Computed values

Task: estimate the MS1 result for the (1 1 0) surface of Ti3Rh2Pd intermetallic (space group P4/mmm) (film thickness 8.2 Å).
Answer: near-Fermi-level density of states (DOS, window half-width ≈ 0.2 eV) 1.061 states/eV per atom

Task: estimate the DFT (PBEsol) result for In-site Cd (site 3 of 3) in indium gallium aluminum phosphide (In3Ga3AlP7) (space group R3m) (1-in-9 replacement) (remark: doubtful: it relaxed to a cell whose proportions differ from the given one's by over 8%).
Answer: ΔE_sub 0.90 eV